Calculated properties

| Crystal | Space group | Functional | Result |
|---|---|---|---|
| Li2IrPdN | P4/mmm | DFT-r2SCAN | average QTAIM charge of Li 0.87 e; average QTAIM charge of Ir 0.13 e; average QTAIM charge of Pd -0.51 e; average QTAIM charge of N -1.36 e |
| RbBi(SeO4)2 | P-3 | DFT-r2SCAN | average QTAIM charge of Rb 0.92 e; average QTAIM charge of Bi 2.17 e; average QTAIM charge of Se 2.96 e; average QTAIM charge of O -1.13 e |
| Fr2KTaPo4 | I-42m | r²SCAN+rVV10 | average QTAIM charge of Fr 0.74 e; average QTAIM charge of K 0.80 e; average QTAIM charge of Ta 1.31 e; average QTAIM charge of Po -0.90 e |
| SrCaLa2Co | P4/mmm | DFT-r2SCAN | average QTAIM charge of Sr 0.73 e; average QTAIM charge of Ca 1.15 e; average QTAIM charge of La 0.24 e; average QTAIM charge of Co -2.13 e |
| SrSnGe | P3m1 | DFT-r2SCAN | average QTAIM charge of Sr 1.37 e; average QTAIM charge of Sn -0.40 e; average QTAIM charge of Ge -0.97 e |
| Sc7Si2Te2 | Imm2 | DFT-r2SCAN | average QTAIM charge of Sc 1.24 e; average QTAIM charge of Si -2.65 e; average QTAIM charge of Te -1.71 e |
| K3InV2O8 | P-3m1 | DFT-r2SCAN | average QTAIM charge of K 0.87 e; average QTAIM charge of In 2.07 e; average QTAIM charge of V 2.24 e; average QTAIM charge of O -1.14 e |
| CuAuBe4 | F-43m | DFT-r2SCAN | average QTAIM charge of Cu -0.16 e; average QTAIM charge of Au -2.25 e; average QTAIM charge of Be 1.45 e |
| In5Al | Cm | DFT-r2SCAN | average QTAIM charge of In -0.05 e; average QTAIM charge of Al 0.27 e |
| LaNiF7 | P21/c | r²SCAN+U | average QTAIM charge of La 2.44 e; average QTAIM charge of Ni 1.93 e; average QTAIM charge of F -0.62 e |
| Na2DyMoO4(PO4) | Ibca | DFT-r2SCAN | average QTAIM charge of Na 0.91 e; average QTAIM charge of Dy 2.29 e; average QTAIM charge of Mo 2.71 e; average QTAIM charge of P 3.88 e; average QTAIM charge of O -1.34 e |
| Ba5Pt2Au2 | Cmce | DFT-r2SCAN | average QTAIM charge of Ba 1.18 e; average QTAIM charge of Pt -1.59 e; average QTAIM charge of Au -1.35 e |